DFT results

compound & system & method & remark & binding energy (positive if they attract) (Ba_Hf(-2) + W_Hf(-1) → Ba_Hf–W_Hf(-3)) [eV] \\
\hline
m-hafnium oxide & (W$_{\mathrm{Hf}}$–Ba$_{\mathrm{Hf}}$) defect complex & r²SCAN & some electrons of Ba_Hf–W_Hf(-3) may be the host's own & -0.24 \\